DFT results

formula  case  functional  remark  result
clean Si(100)-p(2×2) with buckled dimers  one impact of a neutral 50 eV Ar atom, incident at 55° from the normal, on a line that passes 1.52 Å from Si 0.7 Å below the top and 1.34 Å from Si 1.4 Å below the top, slab at 0 K, depths below the host's highest atom, negative above it  r2SCAN molecular dynamics  one trajectory, not a mean  slab kinetic energy at 290.8 fs 8.22 eV; slab kinetic energy at 332.8 fs 7.15 eV
non-crystalline SiO$_2$ having 1.4 free OH groups per nm² of surface  one impact of a neutral 50 eV Ar atom, incident 75° off normal, on a line 1.09 Å from O 0.7 Å below the top and 0.87 Å from Si 1.7 Å below the top, slab at 0 K, depth measured down from the highest host atom, negative above it  r2SCAN molecular dynamics  the total energy wasn't well conserved; one trajectory, not a mean; a learned potential made the glass  slab kinetic energy at 179.8 fs 8.51 eV; slab kinetic energy at 341.8 fs 9.93 eV